Ta2WMn in #123 / PBEsol / volume: 15 Å³ per atom
Sc2SiSe in Cmcm / PBEsol / volume: 19 Å³ per atom
L12 Ni3Ge / PBEsol / E_form: -0.3 eV/atom [observed: formation enthalpy = -117 kJ/mol]
ordered Pd2AgAl0.5Ga0.5 in #47, superlattice period 1 + 1 / WC / electronic DOS in a window of about ±0.4 eV centered on the Fermi energy: 0.295 states/eV per atom
In2SeSH2 in Pm, 2 + 2 superlattice / MS0 / hole conductivity effective mass (directional harmonic mean): 2.866 m0
ordered CaPbAs0.5P0.5 in #99 / LDA / Debye temperature from elastic constants: 228.2 K
bct Sn in I4/mmm / HSE06 / electronic DOS in a window of about ±0.4 eV centered on the Fermi energy: 0.471 states/eV per atom
hcp copper in #194 / vdW-DF / calculated Eg: 0.0 eV [observed: Cu (phase not stated): band gap = 0 eV (a metal, no gap)]
FeNi2W in #123 / PET-OMat-S (machine-learned potential) / volume: 12 Å³ per atom
NpO2F2, sheet, two layers, parallel, O over O / r2SCAN+rVV10 / highest spin moment of any atom: 1.107 μ_B / adhesion energy between the two layers: 0.057 J/m²
ordered Zr0.5Ti0.5TaV2Ge2 in #25, superlattice period 1 + 1 / r2SCAN / volume: 15 Å³ per atom
MgNbFe2 in #225 / mBEEF / magnetization M: 0.1 Bohr magnetons per atom